rutile SnO2 [P42/mnm], at p = 4.5 GPa by r2SCAN0 → theoretical energy band gap 4.61 eV [experimental value: SnO2 (rutile, P42/mnm) at ambient pressure: band gap = 3.7 eV]
InAl4P5 [R3m] by HSEsol → average volume per atom 21.1 Å³ per atom
AuCd-type MoPt, -1% [001] uniaxial strain by PET-MAD-S 1.6 (machine-learned potential) → lowest ω_opt(Γ) (< 0 if imaginary) 93.29 cm-1
tetragonal Y3PdAg2 [P4/mmm] by HISS → theoretical energy band gap 0.00 eV
CdHg2ZnTe4 [P-4m2], -1% biaxial strain in the (110) plane by GW (G0W0@HSE06) → theoretical minimum direct band gap 0.906 eV
rhombohedral Sc2Co3Ir [R-3m] by revTPSS → electronic DOS in a window of about ±0.4 eV centered on the Fermi energy 1.234 states/eV per atom
Be4ZnSe5 [I-4m2] by r2SCAN meta-GGA (remark: without LO-TO splitting) → highest phonon wavenumber at q = 0 (without LO–TO splitting) 589 cm-1
tetragonal SrRh2Sn2 [I4/mmm] by r2SCAN+SOC → average volume per atom 22.7 Å³ per atom
tetragonal Zn2Cu [P4/nmm], -3.6% (001) biaxial strain, out-of-plane dimension fixed by DFT-LDA → electronic DOS in a window of about ±0.2 eV centered on the Fermi energy 0.204 states/eV per atom
tetragonal Ti3WCu2 [P4/mmm] by DFT (PBEsol) → elastic stiffness coefficient c33 175.1 GPa, elastic stiffness coefficient c44 71.74 GPa, intraband plasma frequency ω_p (isotropic average) 4.184 eV, free-carrier plasma energy in the ab plane 4.441 eV, Drude ħω_p (c-axis component) 3.615 eV, direction-averaged resistivity scaling figure of merit (ρ_0λ) 8.756 10⁻¹⁶ Ω m²
tetragonal Mg2HfZrCu4 [P4/mmm] by HSE06 hybrid DFT (remark: doubtful: it includes the strain energy of another functional's geometry) → formation enthalpy -0.14 eV atom⁻¹
tetragonal SrCo2In2 [I4/mmm] by DFT (PBEsol) → elastic stiffness coefficient c33 130.7 GPa, elastic stiffness coefficient c44 43.10 GPa, Hill-averaged Poisson ratio 0.318, longitudinal wave velocity of the polycrystalline aggregate 4.250 km/s, transverse wave speed c_T in a polycrystalline solid 2.197 km/s, elastic-constant Debye temperature T_D 270.5 K
monoclinic Cs2InGaSe4 [C2] by DFT (PBEsol) → mean high-frequency relative permittivity 4.658, n_avg (long-wavelength limit, mean over directions) 2.158
tetragonal Zr4GeSi [I422] by DFT-LDA → formation enthalpy -0.83 eV atom⁻¹
YScIn2N4 [R-3m] by MACE-MPA-0 (machine-learned potential) → average volume per atom 13.1 Å³ per atom
Zr3S4Te2 [P-3m1], at 6 GPa by rVV10 (remark: without LO-TO splitting) → highest phonon wavenumber at q = 0 (without LO–TO splitting) 340 cm-1
monoclinic Al2SSe2 [Cc], under biaxial strain of +1% in the (010) plane by DFT-LDA → theoretical minimum direct band gap 2.490 eV
monoclinic ZrReS4 [Cm] by r2SCAN meta-GGA → electronic DOS in a window of about ±0.2 eV centered on the Fermi energy 0.248 states/eV per atom
LiNa2BiBr6 [R3] by r2SCAN+D3(BJ)-ATM → theoretical energy band gap 3.84 eV
rhombohedral Mg2TiGeSe6 [R3] by r2SCAN meta-GGA → formation enthalpy -0.93 eV atom⁻¹
HfAuAl [F-43m] by DFT (PBEsol) (remark: doubtful) → static ε_r 24.6
trigonal SrLaAu2P2 [P-3m1], -3.6% [11-20] uniaxial strain by PET-OMAD-S (machine-learned potential) (remark: without LO-TO splitting) → highest phonon wavenumber at q = 0 (without LO–TO splitting) 281 cm-1
monoclinic LuAlNb2O8 [Cm] by MS0 → mixing enthalpy with respect to C2/m AlNbO4 and C2/m LuNbO4 67.56 meV per atom
V4IBr7 [P3m1] by DFT-LDA (remark: not the ground state) → magnetic moment 1.00 μB/atom